Computed values

a V_O–F complex near the o-Hf0.5Zr0.5O2(100)/a-SiO2 interface (1.9 Å into the amorphous SiO2 from interface 1) was studied in HISS (remark: one site in one model; the same calculation in HSE06 missed its lab check), where its E(+1/-1) − Ev, orthorhombic Hf0.5Zr0.5O2 equals 4.02 eV.